Calculated properties

r2SCAN, harmonic run on spinel zinc indate [Fd3̄m, cubic], element: Zn finished: one-dimensional root-mean-square displacement of zinc at 298 K from r2SCAN = 0.078 Å